According to r2SCAN+rVV10, (dimethylamino)trimethylsilane adsorbed on bare WC(0001), ending in W (cell footprint 0.88 nm²) (remark: a lower, reacted state exists) has a shortest adsorbate–surface N–W distance (N of the adsorbate, W of the surface) of 2.45 Å, a maximum fractional increase in the molecule's Si-N bond length upon adsorption of 5 % and an adsorbate net charge from Bader analysis of -0.11 e.